First-principles data

## VReF6 (R-3, no. 148)
r²SCAN+U+rVV10 results
net magnetization: 0.00 Bohr magnetons per atom

## Rb2BiF5 (Cmcm, no. 63)
r2SCAN meta-GGA results
net magnetization: 0.00 Bohr magnetons per atom

## SbB3O6 (C2, no. 5)
r²SCAN+rVV10 results
net magnetization: 0.00 Bohr magnetons per atom

## Lu4S3Cl6 (P1)
DFT (PBE) results
net magnetization: 0.00 Bohr magnetons per atom

## LiClO4 (P-1)
r²SCAN+rVV10 results
net magnetization: 0.00 Bohr magnetons per atom

## KOsO3 (P63/mmc, no. 194)
r2SCAN meta-GGA results
net magnetization: 0.00 Bohr magnetons per atom

## Fr3AlCl6 (P21/c, no. 14)
r²SCAN+rVV10 results
net magnetization: 0.00 Bohr magnetons per atom

## Dy3Au4Si4 (Immm)
r2SCAN meta-GGA results
remark: 4f moments left out
net magnetization: 0.00 Bohr magnetons per atom